Simulation summary

| crystal | symmetry | system | theory | remark | result |
|---|---|---|---|---|---|
| antipolar Pbca HfO₂ co-doped with 6.25% Y on the cation sublattice and 3.12% H on the anion sublattice | - | fully relaxed, single Hf₃₀Y₂O₆₂H₂ SQS | DFT-LDA | not checked against measurements | energy relative to the polar o-phase (Pca2_1) -14.8 meV per formula unit |
| amorphous ternary oxide containing gallium and zinc in a mole ratio of 2 to 1 | - | O atom (bonded to 2 Ga and 1 Zn; 2.86 Å from the defect) at interstitial H (charge -1; as H on metal; nearest metals Ga at 1.5 Å, Ga at 2.6 Å, Ga at 2.8 Å, Ga at 3.1 Å and Zn at 3.1 Å) | LAK on r2SCAN geometries | such values missed their lab check; a learned potential made the glass; usually not the lowest form at this charge; includes a lasting rearrangement of the glass | nuclear quadrupole coupling constant C_Q of ¹⁷O 4.47 MHz |
| cobalt disilicide | Fm3̄m | (111) cleavage through a layer of substitutional Sb on Si sites, fluorite (C1) structure, 2.05 Sb atoms/nm², i.e. 1 per 4 primitive cells of the cleavage plane, no net charge in the cell, fracture between atomic planes separated by 1.53 Å, both surfaces terminated by Si | PBEsol on rescaled r2SCAN geometries | not checked against measurements | change in rigid work of separation per Sb atom relative to the pure crystal -1.57 eV; maximum traction under rigid separation (estimated at the r2SCAN peak-traction opening) 25.2 GPa; relative change in maximum cleavage stress with respect to the pristine crystal, estimated at the separation where the r²SCAN traction peaks -13.7 % |
| gaseous In(NH2) | - | name: amidoindium | G0W0@ωB97X-D3(BJ)//ωB97X-D3(BJ) | - | binding energy of the occupied level numbered 1 from the HOMO, degenerate sets counted once 8.7 eV |
| clean (001) face of TiSi₂ in the C54 structure | - | intact adsorbed Sn(NMe2)4, surface coverage 0.64 nm⁻² | r2SCAN on r2SCAN+rVV10 geometries | the thin slab distorts; the surface is metastable, as it has a lower form; partly dissociated, with a bond stretched by over 18%; at best metastable, as a reacted form is lower | adsorbate-modified work function 3.56 eV |
| a-In–Ga–Zn–O with cation ratio In:Ga:Zn = 1:3:6 | - | In atom (bonded to 6 O at 2.08 to 2.41 Å), defect-free, melt-quenched sample 6 | r2SCAN meta-GGA | such values missed their lab check, which had only other elements; a learned potential made the glass | ¹¹⁵In quadrupolar coupling constant C_Q -125 MHz; η_Q 0.86 |
| near-interface Si dangling bond with three Si back-bonds at HfO₂/Si(001) | - | 0.7 Å into the Si from interface 2, the lower (001) face of Si against HfO2, total charge 0, reaction: Si-H + H′2 → Si-H′ + HH′ | HISS + transition-state theory with a kT/h prefactor | one path at one site in one model; the same calculation in HSE06 missed its lab check | base-10 logarithm of the zero-point-corrected forward rate in s⁻¹ at 125 °C -9.7; base-10 logarithm of the zero-point-corrected forward rate in s⁻¹ at 400 °C -0.2; base-10 logarithm of the reverse rate constant (s⁻¹) including zero-point energy at 125 °C -4.4; base-10 logarithm of the reverse rate constant (s⁻¹) including zero-point energy at 400 °C 2.9 |
| adsorbate-free bixbyite-structure In₂O₃(111) | - | band of the In-O stretch of O bonded to In and Mo (2 modes per cell) at the reacting site after the step MoO2Cl2 → MoO2Cl* + Cl*, cell area 1.8 nm² | r2SCAN+rVV10 | such values missed their lab check in r2SCAN+rVV10; other bonds also changed, which the equation doesn't show; noisy force constants; the product may have lower forms; less sure, as it couples to atoms that were held | ω_harm (intensity-weighted mean) 353 cm^-1 |